Crystal, Space group, Theory, Calculated band-gap energy (incl. SOC) [eV]
ZrTe2, P63mc, HSE06 hybrid DFT, 0.00
LaSn2S4, Cmcm, HSE06 hybrid DFT, 0.00
Ti6Sn2Si, P-62m, r2SCAN meta-GGA, 0.00
ScHf2NbCo8, R3m, r2SCAN meta-GGA, 0.00
BaMgPt2Zn, I-4m2, r2SCAN meta-GGA, 0.00
CaOsO3, Pnma, r2SCAN meta-GGA, 0.00
Zr4Rh3Pt, Pm, r2SCAN meta-GGA, 0.00
RbSrSnSe3, Cmcm, r2SCAN+rVV10, 0.00